Computed values

At the MGGAC level, ClCs4I4Tl in I4 shows a calculated direct gap Eg,dir of 4.435 eV.
According to HSE06+D3(BJ), At4La4SSe3 in Cm has a calculated direct gap Eg,dir of 3.239 eV.
According to HISS, H5InK2 in P4/mmm has a calculated direct gap Eg,dir of 2.862 eV, a directional harmonic mean hole mass ⟨1/mh*⟩⁻¹ of 0.746 m0, a modulus of rigidity (Hill average) of 10.15 GPa, an aggregate Young's modulus Y (VRH) of 25.49 GPa, a C11 of 34.18 GPa and a C12 of 1.44 GPa.
At the HISS level, ClHfS2Tl in P2_1/m (uniaxial [010] strain of +3%, laterally clamped) shows a calculated direct gap Eg,dir of 2.647 eV.
According to HSE06, Cu3Se3TeV in R3m has a calculated direct gap Eg,dir of 1.851 eV.
According to LDA, CaAg2S2 in I41/amd has a calculated direct gap Eg,dir of 1.726 eV.
According to HSE06, Mg3N6TiZr2 in C2/m has a calculated direct gap Eg,dir of 2.449 eV.
At the EV93 level, AgSe2Y in P-3m1 shows a calculated direct gap Eg,dir of 1.726 eV.
According to WC, magnesite (MgCO3) in R-3c (+1.5% biaxial strain in the (0001) plane) has a calculated direct gap Eg,dir of 5.476 eV.
At the PBE0 level, orthorhombic BF4Na (under 1.5 GPa pressure) shows a calculated direct gap Eg,dir of 11.57 eV.
According to HSE06, F6IK in R-3 has a calculated direct gap Eg,dir of 5.209 eV.
At the MN15 level, Hg4Zn4S7Se in P3m1 shows a calculated direct gap Eg,dir of 2.079 eV.
According to r2SCANh, Ag2GeHgS2Te2 in C2 (uniaxial [010] strain of -4.5%, laterally clamped) has a calculated direct gap Eg,dir of 0.958 eV.
At the B1WC level, Ba2LaO6Ta in R-3 shows a calculated direct gap Eg,dir of 5.127 eV.
According to HSE06, Al4In3P7 in R3m has a calculated direct gap Eg,dir of 2.558 eV.
At the r2SCAN+D3(BJ) level, CaCdAl8O14 in C2 (+1.5% uniaxial strain along [010], other dimensions held) shows a calculated direct gap Eg,dir of 3.921 eV.